First-principles data

According to r²SCAN, the monoclinic La₂ZnO₄(001) surface [#12] (top layer O, then La) has an azimuthally averaged tensile surface stress of 0.4 N/m.

At the r²SCAN level, the (010) surface of Zr4C3O [Cmmm] (ending in Zr2CO over Zr2C2 and, on the other side, ending in Zr2C2 over Zr2CO) shows an average surface energy of the two slab faces of 1.65 J/m2 and a mean tensile surface stress averaged over in-plane directions of 2.8 N/m.

At the HSE level, interstitial Ru in monoclinic As2Se3 [P21/c] shows a transition level ε(2+/+) measured from the VBM of 0.97 eV, a transition level ε(2+/+) measured down from the CBM of 1.10 eV, a transition level ε(-/2-) measured from the VBM of 1.38 eV and a transition level ε(-/2-) measured down from the CBM of 0.69 eV.

At the r²SCAN level, the orthorhombic TaO₂(010) surface [#61] (top layer O, then Ta) shows a γ_surf of 1.82 J/m2.

At the HSE level, diffusion of interstitial copper in rhombohedral LiTaO₃ (q=+2, unpaired electrons: 1) (remark: this method missed its lab check) shows an activation energy for migration in the (0 0 1) plane of 1.10 eV.

According to HSE, interstitial Li in wurtzite ZnO [P63mc] has a transition level ε(+/0) measured down from the CBM of 0.03 eV. Experiment gives ZnO (P63mc) a defect level below the conduction band of 0.05 eV (for Li, donor, interstitial).

According to r2SCAN with HSE06 band edges, a magnesium-on-tantalum antisite in corundum-type Mg₄Ta₂O₉ (remark: further charges may be stable) has a zero-phonon line for electron capture in charge state -2 of 2.87 eV, a Franck–Condon relaxation energy on electron trapping by the -2 charge state of 1.18 eV, an avg. phonon energy (e⁻ capture at q = -2) of 63 meV, a lower limit on the Huang–Rhys factor for electron capture by a center of charge -2 of 18.8, a classical energy barrier to non-radiative electron capture by the defect in charge state -2 of 0.61 eV and an emission peak energy for radiative electron capture in charge state -2 of 1.70 eV.

According to r2SCAN+rVV10, monoclinic Zn₂TeSe [#8] has a closest Zn–Se contact distance of 2.44 Å and a closest Zn–Te contact distance of 2.60 Å.

At the r²SCAN level, the orthorhombic V₅Si(001) surface [#65] (top layer 3 V, then V₂Si) shows a WF of 4.28 eV.

At the r²SCAN level, the tetragonal LaScGe(001) surface [#139] (top layer La, then Ge) shows a WF of 2.28 eV.

According to DD-RSH-CAM, interstitial H in CaB5O8(OH)·H2O [P21/c] has a transition level ε(+/-) measured from the VBM of 6.24 eV and a transition level ε(+/-) measured down from the CBM of 3.90 eV.

At the r2SCAN with HSE06 band edges level, Zn on Y's site in Y2ZnO4 [C2/m] (site 4i at 0.11 0 0.45) shows a zero-phonon line for electron capture in charge state 0 of 3.50 eV, a Franck–Condon relaxation energy on electron trapping by the 0 charge state of 1.28 eV, an avg. phonon energy (e⁻ capture at q = 0) of 53 meV, a lower limit on the Huang–Rhys factor for electron capture by a center of charge 0 of 24.3, a classical energy barrier to non-radiative electron capture by the defect in charge state 0 of 0.96 eV and an emission peak energy for radiative electron capture in charge state 0 of 2.22 eV.

According to r²SCAN, a random alloy of Co₂₁GeWB₆ [#225] has a ΔH_f of -0.12 eV/atom.

According to HSE, the hexagonal La₃MnAlS₇(112̄0) surface [#173] (top layer La, then LaS₂, from the bulk band edges) has an ionization energy of 4.66 eV.

According to HSE, the indium–lutetium complex (In_Hf–Lu_Hf) in m-HfO₂ (remark: the host may rearrange around In_Hf–Lu_Hf(0)) has a complex binding energy (positive if bound) for neutral defects of 1.31 eV.

According to r²SCAN, a random alloy of Ta₁.₅V₀.₅GaC [#194] has an atomic volume of 13.6 A^3/atom.